DFT results

compound & symmetry & functional & result \\
\hline
Br6ClPd2 & C2/c & r2SCAN+rVV10 & palladium 4d occupation number per atom 8.7; normalized first moment of the occupied Pd 4d projected density of states about the VBM -3.46 eV; bromine 4p occupation number per atom 5.2; normalized first moment of the occupied Br 4p projected density of states about the VBM -3.03 eV; chlorine 3p occupation number per atom 5.3; normalized first moment of the occupied Cl 3p projected density of states about the VBM -2.39 eV \\
ZrTa5 intermetallic & Cmmm & r²SCAN & zirconium 4d occupation number per atom 3.2; centre of gravity of the occupied Zr 4d states with respect to the Fermi energy -1.60 eV; tantalum 5d occupation number per atom 4.0; centre of gravity of the occupied Ta 5d states with respect to the Fermi energy -1.64 eV \\
O8P2Rb2V & Pnma & r2SCAN+U & oxygen 2p occupation number per atom 5.0; normalized first moment of the occupied O 2p projected density of states about the VBM -3.97 eV \\
Mg5Au4Al4 intermetallic & I4/m & r²SCAN & gold 5d occupation number per atom 9.7; centre of gravity of the occupied Au 5d states with respect to the Fermi energy -5.72 eV; aluminum 3p occupation number per atom 2.6; centre of gravity of the occupied Al 3p states with respect to the Fermi energy -4.17 eV \\
iron nickel silicide (FeNiSi) & Pnma & r²SCAN & iron 3d occupation number per atom 6.8; centre of gravity of the occupied Fe 3d states with respect to the Fermi energy -2.72 eV; nickel 3d occupation number per atom 8.9; centre of gravity of the occupied Ni 3d states with respect to the Fermi energy -2.74 eV; silicon 3p occupation number per atom 3.2; centre of gravity of the occupied Si 3p states with respect to the Fermi energy -4.66 eV \\
C10H18N2O7 & Pc & r2SCAN+rVV10 & carbon 2p occupation number per atom 2.5; normalized first moment of the occupied C 2p projected density of states about the VBM -5.25 eV; hydrogen 1s occupation number per atom 0.6; normalized first moment of the occupied H 1s projected density of states about the VBM -5.36 eV; oxygen 2p occupation number per atom 4.7; normalized first moment of the occupied O 2p projected density of states about the VBM -2.82 eV \\
zirconium titanium nickel phosphide (ZrTi2Ni4P4) & Pm & r²SCAN & zirconium 4d occupation number per atom 3.2; centre of gravity of the occupied Zr 4d states with respect to the Fermi energy -3.45 eV; titanium 3d occupation number per atom 3.0; centre of gravity of the occupied Ti 3d states with respect to the Fermi energy -2.57 eV; nickel 3d occupation number per atom 8.9; centre of gravity of the occupied Ni 3d states with respect to the Fermi energy -2.65 eV \\
strontium lanthanum nickel boride (SrLaNi8B2) & P6/mmm & r²SCAN & boron 2p occupation number per atom 2.8; centre of gravity of the occupied B 2p states with respect to the Fermi energy -4.20 eV \\
bismuth scandium oxide (BiScO3) & Pnma & r²SCAN & bismuth 6s occupation number per atom 1.7; normalized first moment of the occupied Bi 6s projected density of states about the VBM -7.97 eV; bismuth 6p occupation number per atom 1.4; normalized first moment of the occupied Bi 6p projected density of states about the VBM -3.21 eV; scandium 3d occupation number per atom 1.2; normalized first moment of the occupied Sc 3d projected density of states about the VBM -2.66 eV \\
cesium potassium mercury fluoride (Cs3K3HgF8) & R-3m & r²SCAN & cesium 5p occupation number per atom 5.9; normalized first moment of the occupied Cs 5p projected density of states about the VBM -5.90 eV; potassium 3p occupation number per atom 6.0; normalized first moment of the occupied K 3p projected density of states about the VBM -10.53 eV; mercury 5d occupation number per atom 9.9; normalized first moment of the occupied Hg 5d projected density of states about the VBM -3.60 eV \\
rubidium magnesium cadmium antimonide (RbMgCd3Sb3) & Pmm2 & r2SCAN+rVV10 & rubidium 4p occupation number per atom 6.0; normalized first moment of the occupied Rb 4p projected density of states about the VBM -12.05 eV; cadmium 4d occupation number per atom 10; normalized first moment of the occupied Cd 4d projected density of states about the VBM -9.16 eV; antimony 5s occupation number per atom 1.8; normalized first moment of the occupied Sb 5s projected density of states about the VBM -9.11 eV \\
thallium strontium yttrium chloride (TlSrYCl6) & P-31c & r2SCAN+rVV10 & thallium 6s occupation number per atom 2.0; normalized first moment of the occupied Tl 6s projected density of states about the VBM -2.74 eV; thallium 6p occupation number per atom 0.7; yttrium 4d occupation number per atom 1.6; chlorine 3p occupation number per atom 5.6; normalized first moment of the occupied Cl 3p projected density of states about the VBM -1.87 eV \\